Computed values

When Nb<sub>Zr</sub> (13-fold site) in Zr<sub>3</sub>Ge (I-4) (4.17% Nb) is calculated with r2SCAN meta-GGA, the lattice constant a is 11.10 Å, the lattice constant c is 5.457 Å, the mean distance from the doped site to its 13 nearest neighbours is 3.138 Å and the change in volume per atom is -0.768 %. We ran MEAM (force field) on CoNi<sub>2</sub> (Immm) and found that its shear modulus (Hill average) is 91.80 GPa, its Young's modulus (Hill average) is 239.2 GPa, its Poisson's ratio (Hill average) is 0.303, its longitudinal speed of sound in a polycrystal is 6.048 km/s, its transverse speed of sound in a polycrystal is 3.217 km/s and its elastic Debye temperature is 481.2 K. When BiRu3O6 (R3) is calculated with r2SCAN meta-GGA, the density of states within about 0.4 eV of the Fermi level is 0.636 states/eV per atom. When the (010) surface of CaY2Te3 (Immm) (6.1 Å film) is calculated with mBEEF (remark: doubtful: it includes the strain energy of another functional's geometry), the surface energy is 0.27 J/m2. We ran DFT (PBEsol) on V<sub>Al</sub><sup>0</sup> (11-fold site) in CaPd<sub>4</sub>Al<sub>6</sub> (P-6m2) (33-atom cell, from the pure elements) and found that its formation energy is 2.12 eV. We ran HSE06 hybrid DFT on a (1 0 0) slab of FeCoHfSi<sub>2</sub> (I-4m2) (5.6 Å film) and found that its density of states within about 0.2 eV of the Fermi level is 0.317 states/eV per atom. When Hf2Pt2AlSb (I-42d) is calculated with r2SCAN meta-GGA, the hole mass (harmonic mean over directions) is 0.527 m_e. When a neutral Sr vacancy in SrHgO2 (R-3m) (28-atom cell, from the pure elements) is calculated with PBEsol+D3(BJ) (remark: doubtful: it includes the strain energy of another functional's geometry), the formation energy is 10.52 eV. We ran r2SCAN meta-GGA on Mn<sub>3</sub>Co<sub>2</sub>IrSi<sub>6</sub> (C2/m) and found that its density of states within about 0.4 eV of the Fermi level is 0.293 states/eV per atom, its shear modulus (Hill average) is 102.0 GPa, its Young's modulus (Hill average) is 270.1 GPa, its energy of mixing from MnCoSi2 and MnIrSi2 in the P4/mmm structure is 14.97 meV/atom, its Poisson's ratio (Hill average) is 0.324 and its longitudinal speed of sound in a polycrystal is 6.919 km/s. When the (001) surface of CrSbS3 (Pnma) (6.3 Å film) is calculated with r²SCAN+rVV10, the ionization energy is 5.27 eV. When V<sub>Y</sub><sup>0</sup> in Y<sub>3</sub>PdZn<sub>3</sub>Si<sub>2</sub> (P31m) (27-atom cell, from the pure elements) is calculated with PET-OMAD-S (machine-learned potential), the formation energy is 3.66 eV. We ran DFT (PBEsol) on Sc<sub>4</sub>TiIn<sub>5</sub> (P4/mmm) (remark: without LO-TO splitting) and found that its highest zone-center phonon frequency is 221 cm-1. We ran rev-vdW-DF2 on Pt2Cu13 (P-1) and found that its density of states within about 0.4 eV of the Fermi level is 0.324 states/eV per atom. When Pb<sub>Pt</sub> in Y<sub>8</sub>Pt<sub>3</sub>PSe<sub>4</sub> (R-3m) (1 in 6) is calculated with r²SCAN+SOC, the density of states within about 0.4 eV of the Fermi level is 0.534 states/eV per atom. When a (1 0 0) slab of TaNb<sub>2</sub>Ge<sub>2</sub> (P4/mbm) (10.2 Å film) is calculated with WC, the density of states within about 0.2 eV of the Fermi level is 0.570 states/eV per atom. When a (110)-oriented film of MoCr (about 10 Å thick) is calculated with HSE06 hybrid DFT, the density of states within about 0.2 eV of the Fermi level is 0.555 states/eV per atom.